Sr4CdHgAs4 (Cm), -0.5% biaxial strain in the (001) plane | HSE06 | volume: 29 Å³/atom
AuCo₄Lu (#216) | HSE06 | spin polarisation near the Fermi level: -51.21 % | largest spin moment on one atom: 1.956 μB